Task: estimate the r2SCAN+SOC result for a (10-10) slab of Ag6LaBa2 in P6/mmm, No. 191 (21.6 Å thin film).
Answer: work function Φ 2.87 eV